DFT results

Compound; Space group; Case; Theory; Remark; Result; observed
hexagonal ordered Ta₀.₅Nb₀.₅C; P6̄m2, No. 187; ε_biax = -2.4% in the (0001) plane; DFT (PBE); -; average volume per atom 11.2 Å³ per atom; -
monoclinic Ge₂Si₅C₅; Cm, No. 8; +1.12% [010]/[100] shear strain; rVV10; -; calculated band-gap energy 0.00 eV; -
rhombohedral Bi₃As₅; R3m, No. 160; -; DFT (PBEsol); -; "ρ 7.929 g cm⁻³; mean NN distance 2.670 angstrom; unit-cell edge length a 8.200 angstrom; lattice parameter c 10.80 angstrom; mean radius of the first coordination shell around the arsenic site 2.942 angstrom"; -
orthorhombic ordered Ta₅Ge₁.₅Si₁.₅; Fmm2, No. 42; uniaxial strain ∥ [100]: +2.4%; DFT (PBE); -; "average DOS within approximately ±0.4 eV of the Fermi level 0.381 states/eV per atom; E_strain 7.572 meV atom⁻¹; applied uniaxial stress (σ > 0 for tension) 6.412 GPa"; -
orthorhombic ordered Sn₀.₅Si₀.₅O₂; Cmmm, No. 65; uniaxial strain ∥ [001]: -1%; DFT (PBE); -; "E_strain 1.144 meV atom⁻¹; applied uniaxial stress (σ > 0 for tension) -3.615 GPa"; -
Ruddlesden-Popper Ba₂ZrO₄; -; -; DFT (PBE); -; calculated band-gap energy 3.11 eV; -
wurtzite cadmium sulfide; -; ε_biax = +2.4% in the (0001) plane; DFT (PBEsol); -; out-of-plane strain ε⊥ for the (0001) orientation -2.332 %; -
ZrSnSe3Te; -; sheet, on the lattice of ZrTiSe3Te; DFT (PBEsol); doubtful; electron work function 4.92 eV; -
monoclinic Y₂GeHfO₇; Cm, No. 8; -; HSE03; -; calculated band-gap energy 5.61 eV; -
cubic neodymium monosulfide (NdS); Fm3̄m, No. 225; +2% biaxial strain in (001), no Poisson relaxation; DFT (PBE); -; "average DOS within approximately ±0.2 eV of the Fermi level 1.708 states/eV per atom; average electron speed at the Fermi level 1.404 10⁵ m/s; spin polarization near the Fermi level 83.49 %; largest local spin magnetic moment μ_spin 3.247 μ_B; E_strain 6.994 meV atom⁻¹; mean in-plane stress σ∥ (positive = tensile) 2.563 GPa"; -
L12 MnNi3; Pm-3m; -; DFT (PBE); -; magnetic moment 1.22 Bohr magnetons per atom; saturation moment per atom 1.1 μB (Cu3Au type, 0 K, ordered)
hexagonal WVS₄; P6̄m2, No. 187; -; DFT (PBEsol); -; magnetic moment 0.11 Bohr magnetons per atom; -